MgBeSn₂As₄ [I4̄] by DFT (PBEsol) (remark: without LO-TO splitting) → maximum zone-center phonon frequency (no LO-TO splitting) 496 cm^-1